Within r²SCAN, Zr2Si3 in Pmmn is found to have a density of 5.17 g/cm³, an energy above competing phases of 6 meV/atom, a cohesive energy of 5.86 eV/atom and a states at Fermi level of 0.31 per eV per atom.
Within r²SCAN, monoclinic Tl₃Pt₂Ir₃Te₁₀ in C2/m is found to have a density of 8.68 g/cm³ and a cohesive energy of 3.75 eV/atom.
monoclinic IrSiSe in P2₁/c was studied in r²SCAN+rVV10, where its density equals 9.63 g/cm³, its energy above competing phases equals -38 meV/atom and its cohesive energy equals 5.68 eV/atom.
Within r²SCAN, τ4-FeAl₃Si₂ in Pbcn is found to have a density of 3.76 g/cm³, an energy above competing phases of 16 meV/atom, a cohesive energy of 4.28 eV/atom and a states at Fermi level of 0.29 per eV per atom.